First-principles data

## cubic BaTiO3 (Pm-3m)
MACE-MPA-0 (machine-learned potential) results
shear modulus (Hill average): 104.8 GPa
Young's modulus (Hill average): 261.5 GPa
elastic constant C11: 285.3 GPa
elastic constant C12: 115.9 GPa
elastic constant C44: 120.9 GPa
Poisson's ratio (Hill average): 0.247
observed: Young's modulus = 120 GPa (cubic, ceramic, above Tc), C11 = 214 GPa (cubic), C12 = 140 GPa (cubic), C44 = 119 GPa (cubic); BaTiO3 (tetragonal, P4mm): shear modulus = 67 GPa (polycrystal, 293 K), Poisson's ratio = 0.332 (polycrystal, 293 K)

## HfSnGe2O8 (Cmm2)
MACE-MPA-0+D3(BJ) (machine-learned potential) results
shear modulus (Hill average): 102.7 GPa
Young's modulus (Hill average): 262.1 GPa
Poisson's ratio (Hill average): 0.276
longitudinal speed of sound in a polycrystal: 6.780 km/s
transverse speed of sound in a polycrystal: 3.773 km/s
elastic Debye temperature: 563.5 K